Calculated properties

Q: What does r2SCAN meta-GGA give for the 193Ir Mössbauer parameters of NbIrGe (Pnma)?
A: The quadrupole splitting (Ir) is 0.42 mm/s, the field gradient Vzz (Ir) is 2.57 ×10²¹ V/m² and the field gradient's asymmetry (Ir) is 0.66.

Task: estimate the r2SCAN meta-GGA result for the 197Au Mössbauer spectrum of Y2Rh3Au (R-3m).
Answer: quadrupole splitting (Au) -2.64 mm/s, field gradient Vzz (Au) -24.9 ×10²¹ V/m² and field gradient's asymmetry (Au) 0.00

Task: estimate the r2SCAN meta-GGA result for the 193Ir Mössbauer parameters of Fe4Ni7Ir (P-1).
Answer: quadrupole splitting (Ir) -0.60 mm/s, field gradient Vzz (Ir) -3.88 ×10²¹ V/m² and field gradient's asymmetry (Ir) 0.23

Task: estimate the r2SCAN meta-GGA result for the 193Ir Mössbauer parameters of CrB-type ThIr.
Answer: quadrupole splitting (Ir) -4.22 mm/s, field gradient Vzz (Ir) -25.7 ×10²¹ V/m² and field gradient's asymmetry (Ir) 0.64

Task: estimate the r2SCAN meta-GGA result for the 197Au Mössbauer parameters of Ag12Au6Al (R-3).
Answer: quadrupole splitting (Au) 1.27 mm/s, field gradient Vzz (Au) 11.2 ×10²¹ V/m² and field gradient's asymmetry (Au) 0.63

Q: What does r2SCAN meta-GGA give for the 193Ir Mössbauer parameters of CrIr2Pd (R-3m)?
A: The quadrupole splitting (Ir) is 0.75 mm/s, the field gradient Vzz (Ir) is 4.62 ×10²¹ V/m² and the field gradient's asymmetry (Ir) is 0.55.

Task: estimate the r2SCAN meta-GGA result for the 197Au Mössbauer spectrum of SrAu2ZnIn (I-4m2).
Answer: quadrupole splitting (Au) -1.76 mm/s, field gradient Vzz (Au) -15.4 ×10²¹ V/m² and field gradient's asymmetry (Au) 0.69

Task: estimate the r2SCAN meta-GGA result for the 193Ir Mössbauer parameters of Mg4IrCu (I422).
Answer: quadrupole splitting (Ir) -3.41 mm/s, field gradient Vzz (Ir) -22.1 ×10²¹ V/m² and field gradient's asymmetry (Ir) 0.00

Q: What does r2SCAN meta-GGA give for the 197Au Mössbauer parameters of Ba2AuGa7 (P4mm)?
A: The quadrupole splitting (Au) is -0.79 mm/s, the field gradient Vzz (Au) is -7.46 ×10²¹ V/m² and the field gradient's asymmetry (Au) is 0.00.

Q: What does r2SCAN meta-GGA give for the 197Au Mössbauer spectrum of Ca4Ag3Au2 (P-3m1)?
A: The quadrupole splitting (Au) is -1.46 mm/s, the field gradient Vzz (Au) is -13.8 ×10²¹ V/m² and the field gradient's asymmetry (Au) is 0.00.

Q: What does r2SCAN meta-GGA give for the 193Ir Mössbauer parameters of PdIrTeO6 (P-31c)?
A: The quadrupole splitting (Ir) is -1.36 mm/s, the field gradient Vzz (Ir) is -8.83 ×10²¹ V/m² and the field gradient's asymmetry (Ir) is 0.01.

Q: What does r2SCAN meta-GGA give for the 197Au Mössbauer parameters of Sr2Pd4AuGa3 (P-4m2)?
A: The quadrupole splitting (Au) is 0.65 mm/s, the field gradient Vzz (Au) is 6.17 ×10²¹ V/m² and the field gradient's asymmetry (Au) is 0.00.

Task: estimate the r2SCAN meta-GGA result for the 193Ir Mössbauer parameters of Zr10IrSb5 (I422).
Answer: quadrupole splitting (Ir) 3.07 mm/s, field gradient Vzz (Ir) 19.9 ×10²¹ V/m² and field gradient's asymmetry (Ir) 0.00

Q: What does r2SCAN meta-GGA give for the 193Ir Mössbauer parameters of FeGeIrO6 (P-31c)?
A: The quadrupole splitting (Ir) is 1.05 mm/s, the field gradient Vzz (Ir) is 6.79 ×10²¹ V/m² and the field gradient's asymmetry (Ir) is 0.00.

Q: What does r2SCAN meta-GGA give for the 193Ir Mössbauer parameters of Ir2PdAl3 (P4/mmm)?
A: The quadrupole splitting (Ir) is 1.55 mm/s, the field gradient Vzz (Ir) is 10.0 ×10²¹ V/m² and the field gradient's asymmetry (Ir) is 0.00.

Q: What does r2SCAN meta-GGA give for the 197Au Mössbauer parameters of YSc2PtAu2In3 (Amm2)?
A: The quadrupole splitting (Au) is 2.88 mm/s, the field gradient Vzz (Au) is 27.1 ×10²¹ V/m² and the field gradient's asymmetry (Au) is 0.15.

Task: estimate the r2SCAN+rVV10 result for the 193Ir Mössbauer spectrum of C13H21Cl2Ir (P-1).
Answer: quadrupole splitting (Ir) 4.04 mm/s, field gradient Vzz (Ir) 23.5 ×10²¹ V/m² and field gradient's asymmetry (Ir) 0.85

Task: estimate the r2SCAN meta-GGA result for the 197Au Mössbauer parameters of Hf4AuC2As (P-6m2).
Answer: quadrupole splitting (Au) -4.18 mm/s, field gradient Vzz (Au) -39.5 ×10²¹ V/m² and field gradient's asymmetry (Au) 0.00

Q: What does r2SCAN meta-GGA give for the 193Ir Mössbauer parameters of PaIrS4 (Cccm)?
A: The quadrupole splitting (Ir) is -0.95 mm/s, the field gradient Vzz (Ir) is -5.89 ×10²¹ V/m² and the field gradient's asymmetry (Ir) is 0.51.

Task: estimate the r2SCAN meta-GGA result for the 193Ir Mössbauer parameters of Mg4IrPt3 (P4/mmm).
Answer: quadrupole splitting (Ir) 0.77 mm/s, field gradient Vzz (Ir) 4.99 ×10²¹ V/m² and field gradient's asymmetry (Ir) 0.00

Task: estimate the r2SCAN meta-GGA result for the 193Ir Mössbauer spectrum of La2IrPd (Amm2).
Answer: quadrupole splitting (Ir) 1.44 mm/s, field gradient Vzz (Ir) 8.95 ×10²¹ V/m² and field gradient's asymmetry (Ir) 0.53

Task: estimate the r2SCAN meta-GGA result for the 193Ir Mössbauer parameters of Y2MgIr2 (C2/c).
Answer: quadrupole splitting (Ir) -4.81 mm/s, field gradient Vzz (Ir) -31.0 ×10²¹ V/m² and field gradient's asymmetry (Ir) 0.21

Task: estimate the r2SCAN meta-GGA result for the 197Au Mössbauer parameters of Pd2AuAl2 (P4/mbm).
Answer: quadrupole splitting (Au) 1.04 mm/s, field gradient Vzz (Au) 9.81 ×10²¹ V/m² and field gradient's asymmetry (Au) 0.00

Q: What does r2SCAN+rVV10 give for the 193Ir Mössbauer spectrum of La4IrPS2 (P2/m)?
A: The quadrupole splitting (Ir) is 4.56 mm/s, the field gradient Vzz (Ir) is 29.3 ×10²¹ V/m² and the field gradient's asymmetry (Ir) is 0.20.

Task: estimate the r2SCAN+rVV10 result for the 197Au Mössbauer spectrum of SrAuScTe3 (Pnma).
Answer: quadrupole splitting (Au) 0.53 mm/s, field gradient Vzz (Au) 5.00 ×10²¹ V/m² and field gradient's asymmetry (Au) 0.12

Task: estimate the r2SCAN meta-GGA result for the 197Au Mössbauer parameters of BaSr2CaAu (P4/mmm).
Answer: quadrupole splitting (Au) -0.04 mm/s

Task: estimate the r2SCAN meta-GGA result for the 197Au Mössbauer parameters of Au2HfAl (P63/mmc).
Answer: quadrupole splitting (Au) 0.12 mm/s, field gradient Vzz (Au) 1.16 ×10²¹ V/m² and field gradient's asymmetry (Au) 0.00

Q: What does r2SCAN meta-GGA give for the 197Au Mössbauer parameters of PdAuF5 (C2/c)?
A: The quadrupole splitting (Au) is -1.27 mm/s, the field gradient Vzz (Au) is -10.8 ×10²¹ V/m² and the field gradient's asymmetry (Au) is 0.83.

Task: estimate the r2SCAN meta-GGA result for the 197Au Mössbauer spectrum of SrAu(SeO3)2 (C2/c).
Answer: quadrupole splitting (Au) 2.38 mm/s, field gradient Vzz (Au) 21.9 ×10²¹ V/m² and field gradient's asymmetry (Au) 0.39

Task: estimate the r2SCAN meta-GGA result for the 193Ir Mössbauer parameters of LaRhIr2B2 (Cmmm).
Answer: quadrupole splitting (Ir) -2.20 mm/s, field gradient Vzz (Ir) -12.7 ×10²¹ V/m² and field gradient's asymmetry (Ir) 0.88

Q: What does r2SCAN meta-GGA give for the 193Ir Mössbauer parameters of Nb2Fe3Ir (P63/mmc)?
A: The quadrupole splitting (Ir) is 0.39 mm/s, the field gradient Vzz (Ir) is 2.56 ×10²¹ V/m² and the field gradient's asymmetry (Ir) is 0.00.

Task: estimate the r2SCAN+rVV10 result for the 197Au Mössbauer parameters of Cs2Au2SeS (Amm2).
Answer: quadrupole splitting (Au) -5.63 mm/s, field gradient Vzz (Au) -52.9 ×10²¹ V/m² and field gradient's asymmetry (Au) 0.12